Calculated properties

monoclinic Sc6S2Se (C2/m) by PET-MAD-S 1.6 (machine-learned potential) => Debye temperature derived from elastic moduli 395.7 K